{"compound": "intermediate in the aqueous cleavage of the Si-H bond of SiH(GeH3)2-H (a cluster model of SiGe) by HF2⁻", "system": "3 further explicit waters, etchant at 1 mol/L, associative path; at this point: adduct", "method": "ωB97M-V/SMD//B3LYP-D4", "Si-H Wiberg bond order (bond to the leaving group)": 0.92, "intrinsic atomic orbital charge on the central Si [e]": 0.53, "intrinsic atomic orbital charge on the leaving H [e]": -0.16, "Si-F Wiberg bond order (new bond)": 0.24}
{"compound": "gaseous tetramethoxygermane (Ge(OMe)4)", "system": "O atom (bonded to C and Ge; one of 4 alike), free molecule", "method": "r2SCAN ΔSCF on r2SCAN+rVV10 geometries", "core-level O 1s binding energy (from the vacuum level, calibrated to one measured line) [eV]": 537.83, "core-level O 1s binding-energy shift (relative to O bonded to 2 H in gaseous H2O) [eV]": -2.07, "initial-state part of the O 1s shift (relative to O bonded to 2 H in gaseous H2O) [eV]": 0.01, "final-state (screening) part of the O 1s shift (relative to O bonded to 2 H in gaseous H2O) [eV]": -2.08}
{"compound": "bare Ru(0001) surface relative to amorphous SiO2 with 4.1 OH nm⁻²", "system": "initial uptake of tricarbonyl(1,3-cyclohexadiene)ruthenium after the inhibitor acetylacetone (enol) (100 Pa; a full layer wherever it stays), precursor partial pressure 10 Pa", "method": "transition-state theory on optB88-vdW//r2SCAN+rVV10 (no better than guessing on published processes)", "remark": "r2SCAN+rVV10 missed its lab check on sticking probabilities; first steps on ideal surfaces, not a film's selectivity; one patch of a glass that a learned potential made; the limits are for a further step that takes 1 s or no time; the slab has a lower form; this approach missed its lab check on selectivity; uptake on Ru(0001) is rough; uptake on SiO2 may be too low", "lower limit of log10 of the uptake rate on Ru(0001) over that on SiO2 (150 °C)": -10.7, "lower limit of log10 of the uptake rate on Ru(0001) over that on SiO2 (250 °C)": -8.8, "lower limit of log10 of the uptake rate on Ru(0001) over that on SiO2 (350 °C)": -7.4, "upper limit of log10 of the uptake rate on Ru(0001) over that on SiO2 (150 °C)": -2.3, "upper limit of log10 of the uptake rate on Ru(0001) over that on SiO2 (250 °C)": -0.3, "upper limit of log10 of the uptake rate on Ru(0001) over that on SiO2 (350 °C)": -0.5}
{"compound": "β-Si3N4(0001) slab carrying 6.0 OH and 6.0 NH surface groups per nm²", "system": "reaction O-H* + HfCl4 → O-HfCl3* + HCl, surface cell area 1.50 nm², p = 10 Pa", "method": "transition-state theory on ωB97M-V//r2SCAN+rVV10", "remark": "r2SCAN+rVV10 missed its lab check on sticking probabilities; a lower path may exist; includes a surface proton's move; the slab has a lower form", "Arrhenius activation energy of the reaction from the adsorbed state (250 °C) [eV]": 1.59, "log10 of the rate constant of the reaction from the adsorbed state in s⁻¹ (250 °C)": -3.0}
{"compound": "lithium- and phosphorus-codoped wurtzite GaN, with 8.33% and 8.33% of cation sites occupied, respectively", "system": "fully relaxed, single Ga40Li4P4N48 SQS", "method": "r2SCAN", "remark": "not checked against measurements; functionals disagree widely", "electromechanical coupling kt² [%]": 0.3}
{"compound": "amorphous InGaZnO4 of low density (5.53 g/cm³)", "system": "Ga atom (bonded to 4 O at 1.82 to 1.89 Å) (the lower in coupling of 2 such), defect-free, quenched sample 6", "method": "r2SCAN with semicore states", "remark": "such values missed their lab check; a learned potential made the glass; the sign means little, as η is near 1", "quadrupole coupling C_Q of ⁷¹Ga [MHz]": 14.7}
{"compound": "perovskite SrTiO3", "system": "(110) film clamped to the lattice of SrVO3, space group Imma, pseudocubic axes a ≤ b, single domain at 0 K and fixed strain", "method": "LDA", "remark": "the same calculation in r2SCAN+rVV10 missed its lab check; functionals disagree on whether it's polar; omits the quantum motion that keeps real SrTiO3 non-polar", "permittivity between fields of ±1 MV/cm (normal to the film)": 200, "polarization induced by 1 MV/cm (normal to the film) [μC/cm²]": 17.65, "energy density stored at 1 MV/cm (normal to the film) [J/cm³]": 6.57}
{"compound": "the aqueous cleavage of the Si-O bond of Si(OSiH3)2(CH3)-OSiH3 (a cluster model of a low-k organosilicate) by acetic acid", "system": "3 further explicit waters, etchant at 1 mol/L, direct path with no adduct", "method": "PBE0-D3(BJ)/SMD//B3LYP-D4", "remark": "this method missed its lab check; the change with temperature is unreliable", "log10 of the Eyring rate per bond in s⁻¹ (80 °C, 1 mol/L of etchant)": -2.9}
{"compound": "amorphous In-Ga-Zn oxide (In:Ga:Zn = 2:1:1)", "system": "Zn atom (bonded to 3 O and 1 H; to 3 O without the defect; 1.69 Å from the defect) at interstitial H (charge -1; as H on metal; nearest metals Zn at 1.7 Å, Zn at 1.7 Å, In at 2.5 Å, Ga at 3.0 Å and Zn at 3.2 Å)", "method": "LAK on r2SCAN geometries", "remark": "such values missed their lab check; a learned potential made the glass; usually not the lowest form at this charge", "quadrupole coupling C_Q of ⁶⁷Zn [MHz]": -18.4}
{"compound": "the Σ75 (7-51)[11-2] symmetric tilt grain boundary in fcc Ir", "method": "r2SCAN", "shortest Ir-Ir distance [Å]": 2.50}
{"compound": "elementary step Zn(C2H5)2F* + * → Zn(C2H5)2* + F* on Mo(110)", "method": "harmonic transition-state theory on r2SCAN+rVV10//rev-vdW-DF2", "remark": "the same calculation in rev-vdW-DF2 missed its lab check on barriers; a bond is so stretched that an adsorbate may be little more than its pieces; the path may not begin at the reactant's pose; no saddle was found on the path", "log10 of the forward rate constant in s⁻¹ (200 °C)": 12.9, "log10 of the forward rate constant in s⁻¹ (300 °C)": 13.0, "log10 of the forward rate constant in s⁻¹ (400 °C)": 13.1}
{"compound": "Si (silicon)", "space_group": "Fd-3m", "system": "Si PKA, T = 0 K, 144 atoms, CN = 4 (Si), initial velocity along [0.83 -0.98 -1], 5° off the PKA→bonded neighbor vector, impact parameter b = 0.2 Å to Si 2.4 Å ahead", "method": "r2SCAN molecular dynamics", "greatest kinetic energy of any other atom (after a recoil of 6.91 eV) [eV]": 4.2, "greatest kinetic energy of any other atom (after a recoil of 8.29 eV) [eV]": 5.3, "greatest kinetic energy of any other atom (after a recoil of 9.95 eV) [eV]": 6.5, "greatest kinetic energy of any other atom (after a recoil of 11.9 eV) [eV]": 8.1, "greatest kinetic energy of any other atom (after a recoil of 13.1 eV) [eV]": 9.0, "greatest kinetic energy of any other atom (after a recoil of 14.3 eV) [eV]": 10.0}
{"compound": "TiO2 (rutile, P4₂/mnm, clean (110) surface)", "system": "reaction Ti(OCH3)4* + 4 H* (on O) → Ti vacancy holding 4 H + Ti(OCH3)4(g) at a top Ti atom (originally bonded to 5 O), A = 1.15 nm² per surface cell", "method": "HSE06-D3(BJ)//r2SCAN+rVV10", "remark": "not checked against measurements; a state may be metastable; sensitive to the slab's thickness", "desorption energy of the etch product [eV]": 3.33}
{"compound": "missing O atom near the interface of amorphous Al2O3 with amorphous SiO2", "system": "0.9 Å into the amorphous SiO2 from interface 1, total charge 0, reaction: Si-Si + H2 → Si-H + H-Si", "method": "r2SCAN + transition-state theory with a kT/h prefactor", "remark": "one path at one site in one model; not checked against measurements", "log10 of the zero-point-corrected forward rate per second (at 125 °C)": -21.5, "log10 of the zero-point-corrected forward rate per second (at 400 °C)": -7.2, "log10 of the zero-point-corrected reverse rate per second (at 125 °C)": -8.3, "log10 of the zero-point-corrected reverse rate per second (at 400 °C)": 0.6}
{"compound": "one extra In atom in organosilicate glass (SiCOH) with a 1:1 methyl:Si ratio", "system": "εF = Eg/2, referenced to the VBM", "method": "HSE06 on r2SCAN geometries", "remark": "not checked against measurements; the glass is a bond-switching model", "most stable charge state [e]": 1}
{"compound": "the reaction CH3CH2OH* → CH2CH2OH* + H* on Ru(0001) precovered with 1.9 (EtCp) per nm²", "system": "1.59 nm² cell", "method": "RPBE//rev-vdW-DF2", "remark": "not checked against measurements", "reaction energy (each species adsorbed separately) [eV]": -0.11}
{"compound": "reaction HI* → H* + I* on Al-terminated θ-CuAl2(001) precovered with 10.9 F per nm²", "system": "lateral cell area: 1.46 nm²", "method": "r2SCAN+rVV10//rev-vdW-DF2", "remark": "the same calculation in rev-vdW-DF2 missed its lab check on clean surfaces' barriers; the layer has a lower arrangement that the search missed; the surface itself rearranges; counts from the reactant's rearranged layer; the top may be too high, as its layer is in a higher form than the reactant's; the search may have missed a lower arrangement of the layer; may include a further rebuilding of the surface; only an estimate, as no saddle converged; the top lies below the separated reactants or products", "energy of the transition state less that on the clean surface, both relative to the gas [eV]": -0.03}
{"compound": "acid-mediated hydrolysis of the silicon–chlorine bond by aqueous H3O⁺ on a halogen-etched silicon surface modeled as a SiH2(SiH3)–Cl cluster", "system": "3 extra explicit H2O, [etchant] = 1 M, associative pathway", "method": "PBE0-D3(BJ)/SMD//B3LYP-D4", "remark": "this method missed its lab check; no saddle was found, so a constrained structure stands in for it; probably too high, as the hydronium must stay beside the bond", "Gibbs energy of the first transition state relative to the separated reactants (Si-O forms, 25 °C) [kJ/mol]": 52.3}
{"compound": "low quartz (silica)", "system": "pair made of a native O interstitial and a native O interstitial, charge -1, spin 1/2, about C1 symmetry, nucleus: O with 1 O at 1.31 Å and 1 Si at 2.03 Å, part of the defect and with the most spin", "method": "r2SCAN on HSE06 geometries", "remark": "the sign means little, as η is near 1", "quadrupole coupling eQVzz/h of ¹⁷O [MHz]": 13.6}
{"compound": "monoclinic HfO2", "space_group": "P21/c", "system": "Zr on Hf's site, charge -1, spin 1/2, about C1 symmetry, nucleus: Hf with 7 O at 2.04 to 2.26 Å, 3.41 Å from the atom with the most spin", "method": "PBEsol on HSE06 geometries", "net spin on the atom (in its Voronoi cell) [electrons]": 0.007}
{"compound": "aqueous cleavage of the Hf-N bond of Hf(NH2)3-NHHf(NH2)3 (a cluster model of a nitrogen-rich nitride of Hf) by HF2⁻", "system": "3 additional explicit H₂O, etchant at 1 mol L⁻¹, path starting with binding of the new group at the metal center", "method": "ωB97M-V/SMD//B3LYP-D4", "remark": "this method missed its lab check; the change with temperature is unreliable; the metal has fewer neighbors than in many solids, so may react far more easily than its film; the metal may hold too few waters; ωB97M-V's barriers on metals are below measured ones; forms with a further bridge, which can be much lower, were left out", "Gibbs energy barrier at 80 °C (largest rise from the reactants or any minimum reached first) [kJ/mol]": 46.2, "log10 of the Eyring rate per bond in s⁻¹ (80 °C, 1 mol/L of etchant)": 6.0}
{"compound": "orthorhombic Pca2_1 Hf0.5Zr0.5O2 with La and Sc on 3.12% and 3.12% of the cation sites and compensating V_O on 1.56% of the O sites", "system": "no applied stress, one quasirandom Hf15Zr15LaScO63 supercell, single-domain homogeneous reversal by way of the T phase (P4_2/nmc)", "method": "r2SCAN", "remark": "not checked against measurements; the tetragonal structure is distorted", "switching barrier [meV per formula unit]": 53.0, "energy of the reversed state relative to the start, with the dopants left in place [meV per formula unit]": 24.9, "spontaneous polarization (half the charge switched along c) [μC/cm²]": 46.8}
{"compound": "gas-phase dissociative ionization e⁻ + IrMeF2 → IrMeF⁺ (rearranged) + F + 2 e⁻", "method": "ωB97M-V//ωB97X-D3(BJ)", "remark": "not checked against measurements", "thermochemical threshold energy at 0 K [eV]": 13.22}
{"compound": "In-Ga-Zn oxide (amorphous, 2:2:1 metal atomic ratio)", "system": "O atom (bonded to 2 In and 1 Ga at 1.85 to 2.17 Å), pristine structure from quench run 7", "method": "r2SCAN", "remark": "such values missed their lab check; a learned potential made the glass", "quadrupole coupling C_Q of ¹⁷O [MHz]": 4.32, "field-gradient asymmetry η": 0.66}
{"compound": "SiCl* on Rh(211)", "system": "lateral cell area: 1.07 nm²", "method": "rev-vdW-DF2", "remark": "the surface itself rearranges; a forced packing, past saturation", "mean formation energy per adsorbate (12.2 per nm², against SiH4(g), HCl(g) and H2(g)) [eV]": -2.26}
{"compound": "amorphous In-Ga-Zn oxide (In:Ga:Zn = 4:2:3)", "system": "In atom (bonded to 6 O; 3.61 Å from the defect) at interstitial H (charge +1; as a hydroxyl; nearest metals Ga at 2.3 Å, Zn at 2.4 Å, Ga at 2.8 Å, In at 3.1 Å and Zn at 3.2 Å)", "method": "LAK on r2SCAN geometries", "remark": "such values missed their lab check, which had only other elements; a learned potential made the glass", "quadrupole coupling C_Q of ¹¹⁵In [MHz]": 122}
{"compound": "V_O–F complex near the a-SiO2/a-InGaZnO4 interface, model 2", "system": "1.8 Å into the a-SiO2 from interface 2", "method": "HSE06", "remark": "one site in one model; not checked against measurements", "passivation reaction energy (negative if exothermic) exchanging atoms with F2 molecules (Fermi level at mid-gap of amorphous InGaZnO4) [eV]": -3.94, "passivation reaction energy (negative if exothermic) from HF, releasing 1/2 H2 (Fermi level at mid-gap of amorphous InGaZnO4) [eV]": -1.03}
{"compound": "4H-silicon carbide", "space_group": "P63mc", "system": "Rh atom occupying a Si lattice site, h configuration on the Si sublattice, M(q = 0) = 1 μ_B, M(q = -1) = 2 μ_B", "method": "DD-r2SCAN", "transition level above valence band (0/-1) [eV]": 2.28, "transition level below conduction band (0/-1) [eV]": 1.22}
{"compound": "the reactant complex of the gas-phase ligand exchange Pt(MeCp)(CH3)3 + Al(CH3)2Cl → Pt(MeCp)(CH3)2Cl + Al(CH3)3", "system": "singlet", "method": "PW6B95-D3(BJ)//ωB97X-D3(BJ)", "remark": "not checked against measurements", "enthalpy at 298 K relative to the separated reactants [kJ/mol]": -33.6}
{"compound": "Heusler GaTiNi2", "space_group": "Fm-3m", "system": "relaxed using the r2SCAN functional", "method": "r2SCAN + Boltzmann transport with a constant mean free path", "remark": "not checked against measurements; the lattice has imaginary phonons at 295 K in one or more functionals", "transverse orbital magnetoresistance Δρ/ρ (averaged over three axes, with field times mean free path at 100 T nm) [%]": 1.2, "transverse orbital magnetoresistance Δρ/ρ (averaged over three axes, with field times mean free path at 1000 T nm) [%]": 36, "longitudinal orbital magnetoresistance Δρ/ρ (averaged over three axes, with field times mean free path at 100 T nm) [%]": 0.85, "longitudinal orbital magnetoresistance Δρ/ρ (averaged over three axes, with field times mean free path at 1000 T nm) [%]": 13}
{"compound": "alpha-alumina", "space_group": "R-3c", "system": "pair made of an interstitial H atom and a vacant Al site, charge -1, spin 1/2, about C1 symmetry, nucleus: Al with 6 O at 1.85 to 1.97 Å, 3.99 Å from the atom with the most spin", "method": "PBEsol on HSE06 geometries", "remark": "the isotropic part lacks core polarization", "isotropic ²⁷Al hyperfine coupling a [MHz]": 4.14, "axial ²⁷Al hyperfine coupling b (A∥ = a + 2b) [MHz]": 1.93}
{"compound": "C54 TiSi2(001) / 7.7 C atoms per nm² / bcc Mo(110) junction", "system": "stack given bottom-up, 4 surface cells matched to 11, strains of up to 2%, close-packed rows twisted 13° from one crystal to the next, shortest axis a, longest axis c", "method": "r2SCAN", "remark": "an idealized interface; a lower structure may exist", "mean Bader charge of the interlayer's C atoms [e]": -1.50, "shortest C-Si distance [Å]": 2.92, "shortest C-Ti distance [Å]": 2.21, "shortest C-Mo distance [Å]": 2.01}